Calculated properties

Within r²SCAN, heavily chlorine-doped GaN (P63mc, 6.25% of the nitrogen replaced, 2.7×10²¹ dopant atoms/cm³) (ordered array of charge-neutral dopants, undoped r2SCAN cell parameters, dopant point group 3m) (remark: not checked against measurements; the structure may be peculiar to so small a cell) is found to have a mean bond distance between the chlorine atom and its first neighbours of 2.408 angstrom, a minimum nearest-neighbour distance of Cl of 2.340 angstrom, a longest bond length around Cl of 2.430 angstrom, a magnitude of the Cl off-centring from the lattice site of 0.03 angstrom and an average first-nearest-neighbor (1NN) distance at the host site prior to substitution of 1.948 angstrom.